| Crystal | Symmetry | System | Method | Result |
|---|---|---|---|---|
| TiCrC2 | P63/mmc | (0001) surface | RPA, on RPBE's structures | adsorption energy of CO in the random phase approximation -1.95 eV |
| rhombohedral Ta6V7 | R-3m | - | r²SCAN | magnetic moment 0.00 μB per atom |
| tetragonal CsAuI2Br | I4/mmm | - | r2SCAN+rVV10 | volume 38.1 Å³ per atom |
| tetragonal RuGa3 | P42/mnm | (111) slab | r2SCAN+rVV10 | electron work function 4.42 eV |
| orthorhombic Gd11Al20SbO48 | F222 | (100) slab | r²SCAN | surface energy γ 1.57 J/m^2 |
| Ta2Si | I4/mcm | (211) surface | r²SCAN | surface energy γ 2.72 J/m^2 |
| orthorhombic Ca2Zn5Ge | Cmcm | - | r2SCAN+rVV10 | elongation of the Wulff polyhedron 1.01; flatness of the minimum-surface-energy crystal shape 1.056; dominant facet family's share of the equilibrium crystal shape (ECS) area 39 %; mean surface energy of the equilibrium morphology 1.11 J/m^2; ΔE_f (5 nm particle) -0.200 eV per atom; equilibrium crystal shape (ECS) sphericity Ψ 0.96 |
| Co2TiSi | Fm-3m | - | r²SCAN | volume 11.6 Å³ per atom |